First-principles data

optB88-vdW on rev-vdW-DF2 geometries gives an ordered monolayer of the phosphonic acid C6H6F9O3P (R-PO(OH)2 → RPO3H* + H*, R = 1H,1H,2H,2H-perfluorohexyl, H* on a surface anion) on clean AlN(10-10) (grafting density 2.16 molecules/nm², 1 per simulation cell) (remark: this kind of calculation missed its lab check; such changes were mostly too negative; protons moved, so the layer isn't quite the equation's product) a work function change upon coating (vacuum level shift, no band bending) of 1.29 eV. rev-vdW-DF2 gives the reaction Ti(N(CH3)2)3(Cp)* + H* → Ti(N(CH3)2)2(Cp)* + HN(CH3)2* on N/Ti-terminated TiN(100) (remark: this method missed its lab check) a transition-state energy relative to the separately adsorbed reactants of 1.43 eV. DD-PBE0 on HSE06 geometries predicts that Ag on Si's site in alpha-quartz SiO2 in P3221 (charge +1, spin 1, about C1 symmetry, nucleus: Ag with 4 O at 1.89 to 2.23 Å, part of the defect, 2.23 Å from the atom with the most spin) (remark: a lower, rearranged state exists; may be spin-contaminated) has a net spin within the atom's Voronoi cell of 0.043 electrons. HSE06 ΔSCF gives a Ga atom (bonded to 3 O at 1.85 to 1.92 Å and 1 In at 2.77 Å; 1.5 Å from the defect's centre; 6.8 Å into the amorphous InGaZnO4 from the interface) at an O vacancy (charge 0; 6.3 Å into the amorphous InGaZnO4 from the interface) in a stack of a-HfO₂/a-InGaZnO₄ stack (remark: atoms' shifts narrowly missed their lab check; one small model of the interface; includes a wider rearrangement of the stack) a Ga 2p core-level shift relative to the same atom in the defect-free structure of -0.39 eV. HSE06 on r2SCAN geometries predicts that Cd on Zn's site at the perfect basal screw dislocation in ZnO in P63mc (Burgers vector 1/3⟨11-20⟩, line along ⟨11-20⟩, core structure: shuffle set, in the middle of a six-membered ring, one defect per 12.9 Å of line) (remark: the same calculation in r2SCAN missed its lab check in Si) has a segregation energy to the dislocation with E_F at VBM + 0.03 eV, sign chosen so that positive means attraction of 0.53 eV and a segregation energy to the dislocation with E_F at VBM + 2.46 eV, sign chosen so that positive means attraction of 0.53 eV. r2SCAN molecular dynamics predicts that the recoil ejection of Mo from the surface of molybdenum (110) (clean starting surface, added hydrogen coverage 1.2 nm⁻²) (0 K, 0.84 nm² cell, one trajectory: Mo kicked outward along the normal with 7.981 eV, 10 Mo-Mo and 1 Mo-H bonds to the surface, 1.11 Å below the topmost atom) has a perpendicular kinetic energy E_⊥ of Mo at 13.99 fs of 6.99 eV, a perpendicular kinetic energy E_⊥ of Mo at 27.19 fs of 5.83 eV, a perpendicular kinetic energy E_⊥ of Mo at 42.59 fs of 4.66 eV, a perpendicular kinetic energy E_⊥ of Mo at 60.19 fs of 3.52 eV, a perpendicular kinetic energy E_⊥ of Mo at 79.99 fs of 2.50 eV and a perpendicular kinetic energy E_⊥ of Mo at 106.39 fs of 1.60 eV. LAK on r2SCAN geometries gives antimony-doped ZnSe (F-43m) with a dopant concentration of 6.9×10²⁰ atoms/cm³ (3.12% of the selenium replaced) (regular array of uncharged dopant atoms, r2SCAN-optimized cell of the undoped host, site point group -43m, spin-orbit effects omitted) (remark: not checked against measurements; another form is close in energy, and other methods may prefer it; its carriers are neither clearly free nor bound; the valence band edge is ill-defined) a calculated mean energy of the majority-spin in-gap impurity band above the valence band maximum of 0.22 eV, a calculated energy of the in-gap impurity band bottom in the majority-spin channel with respect to the valence band edge of 0.11 eV, a calculated energy above E_v of the top of the majority-spin impurity band in the band gap of 0.33 eV, an occupation of the spin-up (majority) impurity band in the bandgap of 100 %, a dopant (Sb) contribution to the spin-majority defect band in the gap of 33 % and a total projected weight on Sb's neighbors of the in-gap impurity states in the majority spin channel of 15 %. DD-r2SCAN gives Ge_Al–V_O in corundum (Al₂O₃) (net magnetization 1 μB (q = +2), 0 μB (q = +1)) (remark: one charge is never the lowest (negative U); such values missed their lab check) a 0 K emission peak width (FWHM) for capture of a CBM electron by the +2 charge state of 0.66 eV and a PL FWHM (0 K, hole capture, initial charge +1) of 0.68 eV. r2SCAN+rVV10 predicts that a top La atom (originally bonded to 6 O) carrying 2 tfac (the surface has 2 H on its O atoms; tfac = trifluoroacetylacetonate) on clean hexagonal La₂O₃(0001) surface (1.20 nm² surface cell) (remark: crowded by its periodic images) has a net Bader charge on the La atom of 2.17 e, a Q_Bader(ligands, total) of -1.74 e, an outward relaxation of the La atom of 0.06 Å, a shortest La–surface bond length of 2.33 Å and a residual coordination number of the La atom to the surface of 5. LDA predicts that ZrO₂:(Sc,W) in the polar Pca2₁ phase, on 12.5% and 6.25% of cation sites respectively (zero stress, single Zr₂₆Sc₄W₂O₆₄ SQS, single domain, axis 1 ∥ long axis, axis 3 ∥ P (fluorite reference)) (remark: not checked against measurements) has an elastic stiffness constant C11 of 363 GPa, an elastic stiffness constant C22 of 370 GPa, an elastic stiffness constant C33 of 361 GPa, an elastic stiffness constant C23 of 123 GPa, an elastic stiffness constant C13 of 111 GPa and an elastic stiffness constant C12 of 143 GPa. r2SCAN+rVV10 gives the band of the Si-N stretch of NH bonded to Hf and Si (one mode per cell) at the reacting site after the step N-H* + Hf(NMe2)4 → N-Hf(NMe2)3* + HNMe2 on (10-10) surface of β-Si₃N₄ bearing 4.5 NH₂ and 4.5 NH per square nanometer (cell area 1.3 nm²) (remark: the product may have lower forms) a mean internuclear distance r of the bonds taking part in the stretch of 1.696 Å, a longitudinal Cartesian force constant between the bonded atoms of 21.5 eV/Å² and a relative weight of the specified vibration in the band of 74 %. r2SCAN+rVV10 gives one B atom on a free-standing trigonal prismatic (1H) WS₂ monolayer with one top-plane S atom removed (remark: barely checked against measurements) a binding energy at the most stable site (relative to the free atom, positive if bound) of 5.15 eV and an energy relative to an adatom on the pristine sheet, at its deepest site of -3.10 eV. RPBE//r2SCAN+rVV10 predicts that the removal of one surface atom as InCl(g) on In₀.₅Ga₀.₅As (110) surface, bare before adsorption, with 4.1 × 10¹⁴ Cl atoms/cm² adsorbed (1.46 nm² surface cell) (remark: not checked against measurements; a rebuilt layer, which a real surface needn't reach; an upper bound; the alloy is an ordered stand-in) has an energy of removal at the most favourable site found, using surface ligands where any are needed of 1.29 eV. B3LYP-D4/C-PCM gives the aqueous cleavage of the Ge-O bond of Ge(GeH3)(OH)2-OGeH3 (a cluster model of germanium's native oxide) by HF with H3O⁺ (3 more waters included explicitly, 1 mol dm⁻³ etchant with its components already associated, proceeds associatively) (remark: this method missed its lab check) an increase in Gibbs energy at 25 °C across the pair of points setting the barrier in ωB97M-V of 18.0 kJ mol⁻¹. harmonic transition-state theory on r2SCAN+rVV10//rev-vdW-DF2 predicts that H elimination from adsorbed SiH₃CH₃ to adsorbed SiH₂CH₃ on Si-terminated PtSi(011) (lattice axes b < a < c) carrying 7.6 F/nm² (surface cell area 1.58 nm²) (remark: the same calculation in rev-vdW-DF2 missed its lab check on clean surfaces' barriers; the surface itself rearranges; the layer rearranges into a lower form than its reference; it may split as it lands; the layer has a lower arrangement that the search missed; the saddle has no imaginary mode on a rigid slab; counts from the reactant's rearranged layer; the top may be too high, as its layer is in a higher form than the reactant's; may include a further rebuilding of the surface) has a log10 of the forward rate constant in s⁻¹ at 200 °C of 5.1, a log10 of the forward rate constant in s⁻¹ at 300 °C of 6.4 and a log10 of the forward rate constant in s⁻¹ at 400 °C of 7.2. HSE06 on r2SCAN geometries predicts that an Ta atom dissolved interstitially in amorphous SiO₂ (total charge +3, E_F halfway between the band edges, sample mean over cells with the metal at each cell's lowest-energy site) (remark: not checked against measurements; a learned potential made the glass) has a solution energy relative to a free Ta atom of -1.86 eV.